Simulation summary

According to HSE, the (112̄0) surface of Nb₂CN [P6̄m2, hexagonal] (6.0 Å thick film) has a density of states within about 0.2 eV of the Fermi level of 0.426 states/eV per atom.
According to HSE, a (110) film of YNiCu (about 9 Å thick (on the ordered crystal's own axes), with Zn for the outermost Cu) has a density of states within about 0.2 eV of the Fermi level of 0.439 states/eV per atom.
At the HSE level, the (001) surface of La8PdSn2 [C2/m] (12.9 Å film) shows a density of states within about 0.2 eV of the Fermi level of 0.780 states/eV per atom.
According to HSE, a two-dimensional crystal of MnSeF [P3m1, trigonal] (thickness of 3 layers) has a density of states within about 0.2 eV of the Fermi level of 0.225 states/eV per atom, a spin polarisation near the Fermi level of 99.76 % and a largest spin moment on one atom of 4.190 μB.
At the HSE level, the (010) surface of SrLaAu₃ [Cmcm, orthorhombic] (14.3 Å thick film) shows a density of states within about 0.2 eV of the Fermi level of 0.509 states/eV per atom.
At the GGA-PBEsol level, the (11-20) surface of CoCuAl5 [R3m] (5.6 Å film) shows a density of states within about 0.2 eV of the Fermi level of 0.588 states/eV per atom, a spin polarisation near the Fermi level of -14.77 % and a largest spin moment on one atom of 1.119 μB.
According to MS-B86bl, the (11-20) surface of V3Mo2 [R-3m] (8.5 Å film) has a density of states within about 0.2 eV of the Fermi level of 1.082 states/eV per atom.
According to HSEsol, the (0001) surface of Co₃PtNi₃ [P6₃/m, hexagonal] (10.2 Å thick film) has a density of states within about 0.2 eV of the Fermi level of 0.259 states/eV per atom, a spin polarisation near the Fermi level of -12.22 % and a largest spin moment on one atom of 2.332 μB.
At the r²SCAN level, CeTiGe [I4/mmm, tetragonal] shows a density of states within about 0.2 eV of the Fermi level of 0.628 states/eV per atom, a spin polarisation near the Fermi level of 72.73 % and a largest spin moment on one atom of 1.157 μB.
According to PBEsol+SOC, a (001)-oriented film of ZrTiSn (thickness: approx. 8 Å, indexing: ordered cell, substitution: Ga for outermost Sn) has a density of states within about 0.2 eV of the Fermi level of 1.226 states/eV per atom, a largest spin moment on one atom of 0.553 μB and a largest orbital moment on one atom, in size of 0.010 μB.
At the r²SCAN level, a (111)-oriented film of Mg₃Ga (t ≈ 12 Å, outermost Ga atoms replaced with Sn) shows a density of states within about 0.2 eV of the Fermi level of 0.406 states/eV per atom.
According to GGA-PBEsol, the (100) surface of Ba3Pd2Ga2 [Immm] (8.7 Å film) has a density of states within about 0.2 eV of the Fermi level of 0.733 states/eV per atom.
According to r²SCAN, the (100) surface of GdOs₂Si₂ [I4/mmm, tetragonal] (4.1 Å thick film) has a density of states within about 0.2 eV of the Fermi level of 0.638 states/eV per atom, a spin polarisation near the Fermi level of 31.12 % and a largest spin moment on one atom of 6.775 μB.
According to HSE, the (110) surface of Zr₂AuAg [P4mm, tetragonal] (9.8 Å thick film) has a density of states within about 0.2 eV of the Fermi level of 0.505 states/eV per atom.
At the DFT-LDA level, a two-dimensional crystal of copper(I) telluride [Cmcm, orthorhombic] (1L) shows a density of states within about 0.2 eV of the Fermi level of 0.498 states/eV per atom.
According to HSE, the (100) surface of TaMo6 [I4/mmm] (4.7 Å film) has a density of states within about 0.2 eV of the Fermi level of 0.664 states/eV per atom.
At the GGA-PBEsol level, a (001) film of Ag4SnSe5 (about 8 Å thick) shows a density of states within about 0.2 eV of the Fermi level of 0.563 states/eV per atom.
At the HISS level, TiHg [P4/mmm, tetragonal] shows a density of states within about 0.2 eV of the Fermi level of 0.477 states/eV per atom, a spin polarisation near the Fermi level of 13.27 % and a largest spin moment on one atom of 1.123 μB.
According to AM05, the (10-10) surface of Y3PBi2 [P-3m1] (14.6 Å film) has a density of states within about 0.2 eV of the Fermi level of 0.396 states/eV per atom.
At the r²SCAN+SOC level, Mg4La2AuAg [Amm2] shows a density of states within about 0.2 eV of the Fermi level of 0.598 states/eV per atom.
At the GGA-PBEsol level, the (0001) surface of rhombohedral trinickel diselenide [R32, rhombohedral] (19.0 Å thick film) shows a density of states within about 0.2 eV of the Fermi level of 0.620 states/eV per atom.
At the HSE level, the (110) surface of TiRhCoZn [F4̄3m, cubic] (6.2 Å thick film) shows a density of states within about 0.2 eV of the Fermi level of 0.575 states/eV per atom.
According to GGA-PBEsol, the (112̄0) surface of WC-type ZrSe (10.6 Å thick film) has a density of states within about 0.2 eV of the Fermi level of 0.791 states/eV per atom.
At the GGA-PBEsol level, a (010)-oriented film of W₂Ga₂Al₇ (thickness: approx. 12 Å, indexing: ordered cell, substitution: Cd for outermost Ga) shows a density of states within about 0.2 eV of the Fermi level of 0.496 states/eV per atom.
At the DFT-LDA level, the (110) surface of Y₂NiZn [Fm3̄m, cubic] (7.3 Å thick film) shows a density of states within about 0.2 eV of the Fermi level of 0.885 states/eV per atom.
At the MS-B86bl level, MnCo₂Se₆ [C2/m, monoclinic] shows a density of states within about 0.2 eV of the Fermi level of 0.442 states/eV per atom, a spin polarisation near the Fermi level of 1.93 % and a largest spin moment on one atom of 3.114 μB.
At the GGA-PBEsol level, a (100)-oriented film of YPd₂Ga (t ≈ 7 Å, outermost Ga atoms replaced with Al) shows a density of states within about 0.2 eV of the Fermi level of 0.649 states/eV per atom.
According to GGA-PBEsol, the (100) surface of Rh₄Ni₅ [I4/mmm, tetragonal] (15.5 Å thick film) has a density of states within about 0.2 eV of the Fermi level of 1.748 states/eV per atom, a spin polarisation near the Fermi level of -22.13 % and a largest spin moment on one atom of 0.820 μB.
At the GGA-PBEsol level, the (110) surface of Zr2AuZn [P4/mmm] (6.6 Å film) shows a density of states within about 0.2 eV of the Fermi level of 1.106 states/eV per atom.
At the GGA-PBEsol level, a (110) film of Y2NiIn (about 7 Å thick (on the ordered crystal's own axes), with Ga for the outermost In) shows a density of states within about 0.2 eV of the Fermi level of 0.779 states/eV per atom.
According to optB88-vdW, the (111) surface of palladium (17.9 Å thick film) has a density of states within about 0.2 eV of the Fermi level of 2.384 states/eV per atom.
According to HSE06+D3(BJ), TaWS₃Se [Cm, monoclinic] has a density of states within about 0.2 eV of the Fermi level of 0.331 states/eV per atom.